PBEsol predicts that a (001)-oriented BaTiO3/BaSnO3 perovskite superlattice (3 and 1 cation planes in turn, stress-free, space group Amm2, pseudocubic axes a ≤ b) (remark: not checked against measurements) has a cell parameter a of 4.057 Å, a unit cell parameter b of 4.057 Å, a lattice parameter c of 3.979 Å, a V/Z of 65.48 Å^3, an avg. ∠M–X–M (X = anion linking MX₆ octahedra) of 173.4 ° and a maximum angular distortion of the unit cell from 90° of 0.3 °.